(101)-oriented α-cristobalite SiO2 with a single-silanol surface concentration of 4.9 × 10¹⁴ cm⁻², C atom (in C3H7Cl2HfO; bonded to 3 H and C; one of 2 alike) of the adsorbed product of the step O-HfCl3* + iPrOH → O-HfCl2(OiPr)* + HCl (earlier: HfCl4 binds at O-H and loses Cl as HCl), coverage 0.61 per nm² | PBEsol ΔSCF on r2SCAN+rVV10 geometries (remark: its lab check passed, but had no case like this; the product may have lower forms) | C 1s XPS peak position on a binding-energy scale zeroed at the adsorbate-free surface's vacuum level and calibrated with one measured line 289.99 eV
gaseous carbonyl sulfide (COS), C atom (bonded to O and S), isolated molecule | PBEsol ΔSCF on r2SCAN+rVV10 geometries | carbon 1s ionisation energy referred to the vacuum level and calibrated against one measured line 295.23 eV | carbon 1s core-electron binding energy shift (ΔCEBE) from C bonded to 4 H in gaseous CH4 4.39 eV
(111)-oriented CoSi2 with a bare surface ending in the atomic planes Si, Co, Si, C atom (in C2H5Zn; bonded to 3 H and C) of reacted ZnEt2 (split into C2H5Zn (on Co and Si) and C2H5 (on Si)), coverage 0.91 per nm² | PBEsol ΔSCF on r2SCAN+rVV10 geometries (remark: its lab check passed, but had no case like this; other products may be lower) | carbon 1s electron binding energy below the Fermi level after calibration against a single experimental peak 283.82 eV
gaseous (N,N'-diisopropylacetamidinato)copper dimer ([Cu(iPr-amd)]2), C atom (bonded to 2 N and C; one of 2 alike), isolated molecule | r2SCAN ΔSCF on r2SCAN+rVV10 geometries (remark: its lab check passed, but lacked some of these elements) | carbon 1s ionisation energy referred to the vacuum level and calibrated against one measured line 291.31 eV | carbon 1s core-electron binding energy shift (ΔCEBE) from C bonded to 4 H in gaseous CH4 0.47 eV | ΔBE_initial(C 1s) vs. C bonded to 4 H in CH4(g) 2.31 eV | final-state relaxation contribution to the C 1s chemical shift from carbon bonded to 4 hydrogen atoms in the free CH4 molecule -1.84 eV
Si(100)-(2×1) slab with one OH at the same end of every dimer in a row and one H at the opposite end, C atom (in C5H2F6O2; bonded to H and 2 C) of reacted hexafluoroacetylacetone (enol) (inserted into a surface Si-Si bond), coverage 0.85 per nm² | PBEsol ΔSCF on r2SCAN+rVV10 geometries (remark: its lab check passed, but had no case like this; other products may be lower) | C 1s XPS peak position on a binding-energy scale zeroed at the adsorbate-free surface's vacuum level and calibrated with one measured line 289.38 eV
amorphous InGaZnO4 with 6.9 OH per nm², C atom (in C2H6GaO; bonded to 3 H and C) of the adsorbed product of the step O-GaEt2* + H2O → O-GaEt(OH)* + C2H6 (earlier: GaEt3 binds at O-H and loses Et as C2H6), coverage 0.86 per nm² | HSE06 ΔSCF on r2SCAN+rVV10 geometries (remark: its lab check passed, but had no case like this; one small patch, and a learned potential made the glass; the surface is metastable, as it has a lower form; the product may have lower forms) | C 1s XPS peak position on a binding-energy scale zeroed at the adsorbate-free surface's vacuum level and calibrated with one measured line 290.16 eV
clean β-Si3N4(0001) slab, C atom (bonded to 3 H, and to Si of the surface) of intact adsorbed InMe3, coverage 0.67 per nm² | r2SCAN ΔSCF on r2SCAN+rVV10 geometries (remark: its lab check passed, but had no case like this; the surface is metastable, as it has a lower form; partly dissociated, with a bond stretched by over 18%; at best metastable, as a reacted form is lower) | C 1s XPS peak position on a binding-energy scale zeroed at the adsorbate-free surface's vacuum level and calibrated with one measured line 289.71 eV
amorphous Al2O3 with 7.2 OH per nm², C atom (bonded to H and 2 N; one of 2 alike) of intact adsorbed 1,2,4-triazole, coverage 0.90 per nm² | HSE06 ΔSCF on r2SCAN+rVV10 geometries (remark: one small patch, and a learned potential made the glass; the surface is metastable, as it has a lower form; less sure, as electrons probably drifted into a level that the hole pulls down) | C 1s XPS peak position on a binding-energy scale zeroed at the adsorbate-free surface's vacuum level and calibrated with one measured line 292.26 eV
Si0.5Ge0.5(100)-(2×1), with one H on each dimer atom, C atom (in C12H15Ru; bonded to H and 2 C; one of 3 alike) of reacted (benzene)(1,3-cyclohexadiene)ruthenium (turned into C12H15Ru (with H from the slab, on Si)), coverage 0.82 per nm² | HSE06 ΔSCF on r2SCAN+rVV10 geometries (remark: its lab check passed, but had no case like this; one random arrangement of the alloy; other products may be lower; less sure, as electrons probably drifted into a level that the hole pulls down) | C 1s XPS peak position on a binding-energy scale zeroed at the adsorbate-free surface's vacuum level and calibrated with one measured line 289.60 eV
bare monoclinic-phase ZrO2 (-111) substrate, C atom (in C3H9Si; bonded to 3 H and Si; one of 3 alike) of the adsorbed product of the step SiMe3(NMe2) → SiMe3* + NMe2*, coverage 0.75 per nm² | HSE06 ΔSCF on r2SCAN+rVV10 geometries (remark: its lab check passed, but had no case like this; the product may have lower forms) | C 1s XPS peak position on a binding-energy scale zeroed at the adsorbate-free surface's vacuum level and calibrated with one measured line 289.43 eV
hydroxylated (001) surface of monoclinic HfO2 with 7.6 bridging OH groups per nm², C atom (in C6H17HfN2O; bonded to 3 H and N; one of 2 alike) of the adsorbed product of the step O-Hf(NEtMe)3* + H2O → O-Hf(NEtMe)2(OH)* + HNEtMe (earlier: Hf(NEtMe)4 binds at O-H and loses NEtMe as HNEtMe), coverage 0.95 per nm² | PBEsol ΔSCF on r2SCAN+rVV10 geometries (remark: its lab check passed, but had no case like this; the product may have lower forms) | C 1s XPS peak position on a binding-energy scale zeroed at the adsorbate-free surface's vacuum level and calibrated with one measured line 290.23 eV
clean Ir(111), C atom (in C4CrO4; bonded to O and Cr, and to Ir of the surface) of reacted Cr(CO)6 (split into C4CrO4 (on Ir) and 2 × CO (on Ir)), coverage 0.98 per nm² | RPBE ΔSCF on r2SCAN+rVV10 geometries (remark: its lab check passed, but had no case like this; other products may be lower) | carbon 1s electron binding energy below the Fermi level after calibration against a single experimental peak 285.22 eV
gaseous trifluoroacetylacetone (enol) (Htfac), C atom (bonded to O and 2 C; C-O 1.24 Å, C-C 1.41 to 1.54 Å), isolated molecule | r2SCAN ΔSCF on r2SCAN+rVV10 geometries | carbon 1s ionisation energy referred to the vacuum level and calibrated against one measured line 293.65 eV | carbon 1s core-electron binding energy shift (ΔCEBE) from C bonded to 4 H in gaseous CH4 2.81 eV | ΔBE_initial(C 1s) vs. C bonded to 4 H in CH4(g) 3.85 eV | final-state relaxation contribution to the C 1s chemical shift from carbon bonded to 4 hydrogen atoms in the free CH4 molecule -1.04 eV
clean Mo(110), C atom (in CH3Ga; bonded to 3 H and Ga) of reacted GaMe3 (split into CH3Ga (on Mo) and 2 × CH3 (on Mo)), coverage 0.89 per nm² | PBEsol ΔSCF on r2SCAN+rVV10 geometries (remark: its lab check passed, but had no case like this; other products may be lower) | carbon 1s electron binding energy below the Fermi level after calibration against a single experimental peak 283.72 eV
clean Cu(111), C atom (in C2H5; bonded to 3 H and C) of reacted ZnEt2 (split into C2H5Zn (on Cu) and C2H5 (on Cu)), coverage 0.67 per nm² | PBEsol ΔSCF on r2SCAN+rVV10 geometries (remark: its lab check passed, but had no case like this; other products may be lower) | carbon 1s electron binding energy below the Fermi level after calibration against a single experimental peak 284.32 eV
bare Ru(0001), C atom (bonded to 3 H and N; one of 4 alike) of intact adsorbed Hf(NEtMe)4, coverage 0.63 per nm² | PBEsol ΔSCF on r2SCAN+rVV10 geometries (remark: its lab check passed, but had no case like this) | carbon 1s electron binding energy below the Fermi level after calibration against a single experimental peak 285.27 eV
bare Pnma-NiSi(010) (shortest cell edge along b), C atom (bonded to 3 H and C; 3.0 Å above the adsorbate-free surface's top heavy atom; one of 2 alike) of intact adsorbed AlEt3, coverage 0.89 per nm² | r2SCAN ΔSCF on r2SCAN+rVV10 geometries (remark: its lab check passed, but had no case like this; the thin slab distorts; the surface is metastable, as it has a lower form; at best metastable, as a reacted form is lower) | carbon 1s electron binding energy below the Fermi level after calibration against a single experimental peak 284.14 eV
gaseous (cyclopentadienyl)tris(dimethylamido)titanium (TiCp(NMe2)3), C atom (bonded to H, 2 C and Ti; one of 5 alike), isolated molecule | RPBE ΔSCF on r2SCAN+rVV10 geometries | carbon 1s ionisation energy referred to the vacuum level and calibrated against one measured line 289.63 eV | carbon 1s core-electron binding energy shift (ΔCEBE) from C bonded to 4 H in gaseous CH4 -1.21 eV
bare W(110), C atom (bonded to 3 H and N; one of 2 alike) of intact adsorbed SiMe3(NMe2), coverage 0.88 per nm² | RPBE ΔSCF on r2SCAN+rVV10 geometries (remark: its lab check passed, but had no case like this) | carbon 1s electron binding energy below the Fermi level after calibration against a single experimental peak 285.69 eV
bare TiN (100) substrate, C atom (bonded to 3 H and C) of intact adsorbed BuNH2, coverage 0.86 per nm² | RPBE ΔSCF on r2SCAN+rVV10 geometries (remark: its lab check passed, but had no case like this; the hole is probably overscreened in this small cell) | carbon 1s electron binding energy below the Fermi level after calibration against a single experimental peak 286.19 eV
bare NiAl (110) substrate, C atom (bonded to 3 H and C) of intact adsorbed acetic acid, coverage 1.08 per nm² | PBEsol ΔSCF on r2SCAN+rVV10 geometries (remark: its lab check passed, but had no case like this; at best metastable, as a reacted form is lower; the hole is probably overscreened in this small cell; a charge-transfer final state, so the main line may lie higher) | carbon 1s electron binding energy below the Fermi level after calibration against a single experimental peak 286.31 eV
bare RuAl (110) substrate, C atom (bonded to H, N and C, and to Al and Ru of the surface) of intact adsorbed pyridine, coverage 1.00 per nm² | PBEsol ΔSCF on r2SCAN+rVV10 geometries (remark: its lab check passed, but had no case like this) | carbon 1s electron binding energy below the Fermi level after calibration against a single experimental peak 285.11 eV
gaseous tris(N,N'-diisopropylformamidinato)indium (In(iPr-fmd)3), C atom (bonded to 3 H and C; one of 12 alike), isolated molecule | HSE06 ΔSCF on r2SCAN+rVV10 geometries (remark: its lab check passed, but lacked some of these elements) | carbon 1s ionisation energy referred to the vacuum level and calibrated against one measured line 289.82 eV | carbon 1s core-electron binding energy shift (ΔCEBE) from C bonded to 4 H in gaseous CH4 -1.02 eV